DFT (r2SCAN) predicts that In on Si's site next to interstitial C in diamond cubic Si (Fd-3m) (net spin 1 μB at charge 0 and 0 μB at charge -1) (remark: such energies were too low in their lab check) has a vertical transition energy for radiative electron capture, initial charge state 0 of 0.25 eV, an E_abs for electron photoemission to the conduction band from q = -1 (vertical) of 0.41 eV, a vertical optical emission energy, defect to valence band, charge -1 before capture of 0.36 eV and a vertical absorption energy for exciting a valence band electron to the defect at charge 0 of 0.52 eV.
collision-limit rate theory on ωB97M-V//ωB97X-D3(BJ) predicts that the gas-phase ligand-exchange reaction Sc(CH3)2Br + Al(CH3)3 → Sc(CH3)3 + Al(CH3)2Br (remark: not checked against measurements; no saddle was found, and the real rate may be far lower; the pair may be trapped as a complex) has a log10 k∞ at 100 °C (upper limit, k∞ in cm³ molecule⁻¹ s⁻¹) of -18.3, a log10 k∞ at 200 °C (upper limit, k∞ in cm³ molecule⁻¹ s⁻¹) of -16.2, a log10 k∞ at 300 °C (upper limit, k∞ in cm³ molecule⁻¹ s⁻¹) of -14.8 and a log10 k∞ at 400 °C (upper limit, k∞ in cm³ molecule⁻¹ s⁻¹) of -13.9.
RPBE on r2SCAN geometries predicts that the recoil ejection of Al from the surface of clean AlN(10-10) surface (0.93 nm² cell at 0 K, Al with 3 Al-N bonds to the surface lying 0.21 Å below the highest atom, kick at 25° from the outward normal and a random open azimuth) (remark: not checked against measurements) has a neutral Al removal energy at frozen geometry of 10.60 eV.
r2SCAN+rVV10 predicts that monolayer Ga2O3 in the α-In2Se3 structure (uniform P reversal with clamped lattice, initial state with the 4-coordinated metal below and the 6-coordinated metal above, s the all-atom path length) (remark: not checked against measurements) has a voltage of the top-side vacuum with respect to the bottom-side vacuum at a path length s of 0.26 Å of -2.80 V, a voltage of the top-side vacuum with respect to the bottom-side vacuum at a path length s of 0.52 Å of -2.60 V, a voltage of the top-side vacuum with respect to the bottom-side vacuum at a path length s of 0.79 Å of -2.25 V, a voltage of the top-side vacuum with respect to the bottom-side vacuum at a path length s of 1.06 Å of -1.76 V, a voltage of the top-side vacuum with respect to the bottom-side vacuum at a path length s of 1.32 Å of -1.26 V and a voltage of the top-side vacuum with respect to the bottom-side vacuum at a path length s of 1.62 Å of -0.52 V.
r2SCAN-D4/SMD//B3LYP-D4 predicts that the aqueous H2O2 etch step on an oxidized Sn nitride surface (cluster SnF3-NHSn(OH)3, Sn-N bond broken, O-O bond kept) (pathway with the entering group first bound to the metal, at 1 M etchant with 3 more explicit waters) (remark: this method missed its lab check; the change with temperature is unreliable; the metal has fewer neighbors than in many solids, so may react far more easily than its film; the metal may hold too few waters; ωB97M-V's barriers on metals are below measured ones; forms with a further bridge, which can be much lower, were left out) has a log10(k_Eyring/s⁻¹) per bond at 80 °C with 1 mol/L etchant of 0.6.
ωB97X-D3(BJ) gives an intermediate of the gas-phase ligand exchange Ni(Me-amd)2 + BH3 → NiH(Me-amd) + BH2N(C(CH3)(NCH3))(CH3) (singlet, with both the old and the new bonds; Me-amd: N,N'-dimethylacetamidinate) (remark: spin-contaminated) a B–N distance (bond formed in the reaction) of 1.54 Å and a MBO(B–N) for the bond formed during the reaction of 0.87.
DFT (r2SCAN) gives V_O + N near the interface of a-HfO2 on a-SiO2 (within non-crystalline SiO2, 0.8 Å from interface no. 1) (remark: one site in one model; not checked against measurements) a reaction energy for defect passivation using N2 molecules as source or sink of atoms, Fermi level at the middle of the amorphous HfO2 band gap (exothermic negative) of -1.62 eV and a defect passivation energy using NH3 precursor, 3/2 H2 released, mid-gap Fermi level of amorphous HfO2 (negative = energy released) of -0.64 eV.
r2SCAN+rVV10 predicts that the band of the antisymmetric C-H stretch of CH3 bonded to C (2 modes per cell) at the reacting site after the step O-H* + SiMe3(OEt) → O-SiMe2(OEt)* + CH4 on a-SiO2 surface at a coverage of 4.1 OH/nm² (cell area 1.5 nm²) (remark: such values missed their lab check in r2SCAN+rVV10; one small patch, and a learned potential made the glass; the product may have lower forms) has an intensity-weighted band center in the harmonic approximation of 3110 cm-1, an anharmonic vibrational frequency in the Morse approximation of 2984 cm-1 and a vibrational wavenumber in the harmonic approximation with hydrogen exchanged for deuterium of 2304 cm-1.
DFT (r2SCAN) predicts that an O atom (bonded to 2 In and 2 Ga; 3.65 Å from the defect) at an O vacancy (charge +2; the missing O was bonded to 1 In and 2 Ga; nearest metals In at 2.2 Å, Ga at 2.4 Å, Ga at 3.2 Å, In at 3.7 Å and Ga at 3.8 Å) in a-InGaZnO (In:Ga:Zn = 3:2:1) (remark: not checked against measurements; a learned potential made the glass; without the cell's charged background, about 0.2 eV higher per unit of positive charge; with the core hole its sign may differ) has an initial-state ΔBE(O 1s) vs. the O mean in the defect-free film of 0.65 eV and an initial-state oxygen 1s core-electron binding energy minus that of the same atom without the defect of 0.18 eV.
DFT (r2SCAN) gives Hf on Al's site next to interstitial H in rhombohedral LaAlO3 (R-3c) (charge 0, C1 symmetry, local vibrational mode: the highest of 3 found about its light atoms, mainly a stretch of Hf-H) a ν_harm of 1633 cm-1 and a wavenumber ν̃ in the harmonic approximation for ²H on the defect's H site of 1167 cm-1.
DFT (r2SCAN) gives S on P's site at the In core of the 90° Shockley partial in InP (F-43m) (Burgers vector 1/6⟨112⟩, line along ⟨110⟩, glide plane (111), core structure: glide set, with the double-period reconstruction, one defect per 16.7 Å of line) a shortest interatomic distance from S in the bulk crystal (charge state +1) of 2.65 Å and a Löwdin atomic charge on S in the bulk (q = +1) of -0.28 e.
r2SCAN+rVV10//rev-vdW-DF2 predicts that the reaction Ti(CH3)Cl3* → Ti(CH3)Cl2* + Cl* on Al-terminated γ-TiAl(110) precovered with 17.5 Al per nm² (surface cell area 1.37 nm²) (remark: the same calculation in rev-vdW-DF2 missed its lab check on clean surfaces' barriers; the energy of spin polarization is rev-vdW-DF2's; DFT didn't follow the whole path; the slab's lower magnetic state isn't used; it binds differently on the clean surface) has a transition-state energy relative to that on the clean surface, both referenced to the gas phase of 1.60 eV.